DFT results

H diffusion along the Σ5(210)[001] symmetric tilt GB in bcc Nb by r²SCAN (remark: this method missed its lab check) → total activation energy for diffusion along [001] 0.19 eV, total activation energy for diffusion along [1-20] 0.27 eV, change in diffusion activation energy from bulk to boundary (direction of lowest activation energy) 0.04 eV, Q_gb − Q_v + E_seg (minimum over directions, E_seg < 0 for segregation) 0.01 eV
clean (110) surface of tungsten, band of the C-C stretch of C bonded to three C and Ru (mixed with the antisymmetric deformation of CH3 bonded to C; one mode per cell) at the reacting site after the step Ru(dmbd)(CO)3 → Ru(dmbd)(CO)2* + CO* (dmbd = 2,3-dimethylbutadiene), 1.1 nm² surface cell by rev-vdW-DF2 (remark: such values missed their lab check in r2SCAN+rVV10; the product may have lower forms) → harmonic vibrational frequency 1386 cm-1
substitutional gallium (Ga_Hf) near the interface in an amorphous HfO₂-on-InGa₃Zn₂O₈ stack, both layers amorphous, 7-coordinated site (all O) in amorphous HfO₂, 5.8 Å away from interface 2 by HSE (remark: one site in one model; a metastable level; involves a charge at which the stack's own anions bond to each other; this method missed its lab check) → (+1/0) charge transition level above the VBM of amorphous InGa₃Zn₂O₈ 1.88 eV, E_C − E_t (+1/0, a-InGa₃Zn₂O₈) 0.98 eV, (+1/0) charge transition level above the VBM of amorphous HfO₂ 1.77 eV, E_C − E_t (+1/0, a-HfO₂) 3.78 eV
low-density amorphous InGaZnO₄ (5.53 g/cm³), O atom (bonded to 2 In and 1 Zn; 3.93 Å from the defect) at an O vacancy with one H 2.2 Å away (charge -1; as H on metal; the missing O was bonded to 2 In and 1 Ga; the metals nearest to the vacant site are In at 1.4 Å, In at 1.9 Å, Ga at 2.9 Å, Zn at 3.0 Å and Ga at 3.1 Å) by LAK on r²SCAN geometries (remark: such values missed their lab check; a learned potential made the glass; it may ionize in a larger cell; metals trap two of the electrons, and in HSE06 such forms are almost never as stable as charge +1) → ¹⁷O quadrupolar coupling constant C_Q 3.65 MHz
Si on Ga's site with added H near the interface of SiO2 on the polar faces of GaN, SiO₂/GaN interface 1, gallium-polar (0001) orientation of the GaN, 3.3 Å into the GaN by HSE (remark: one site in one model) → total spin magnetization in charge state +2 0.00 Bohr magnetons
hydroxylated rutile SnO2(110), with 4.7 terminal OH and 4.7 bridging OH per nm², reaction O-In(acac)2* + H2O → O-In(OH)(acac)* + Hacac (co-reactant's ligand exchange; following O-H* + In(acac)3 → O-In(acac)2* + Hacac; the grafted In is bonded to one O and one OH of the surface), 1.29 nm² cell by HSE06-D3(BJ)//r²SCAN+rVV10 (remark: not checked against measurements; sensitive to the slab's thickness) → ΔE_ads before reaction (negative if bound) -0.74 eV, ΔE_rxn from the separated reactants to the separated products, at the most favourable site found 0.51 eV
rutile TiO₂, W-for-Ti substitution, charge 0, spin 1, about Cs symmetry, nucleus: O with 1 W at 1.94 Å and 2 Ti at 1.96 to 2.06 Å, 2.06 Å from the atom with the most spin by HSE → ¹⁷O Fermi contact term 3.09 MHz, axial component of the ¹⁷O hyperfine tensor, (A∥ − A_iso)/2 -1.65 MHz, oxygen-17 quadrupole coupling constant (QCC) 1.30 MHz, nuclear quadrupole coupling asymmetry η 0.71, N↑ − N↓ in the atom's Voronoi cell 0.015 electrons, s-orbital spin population in the atom's PAW sphere -0.001 electrons
Si0.5Ge0.5(100)-(2×1), with one H on each dimer atom, after adsorbing 19.6 O per nm², 1.23 nm² cell by r²SCAN+rVV10 (remark: a rebuilt layer, which a real surface needn't reach; one random arrangement of the alloy; this method missed its lab check on level shifts) → change in the vacuum level from the unmodified surface, with potentials aligned deep in the slab 0.42 eV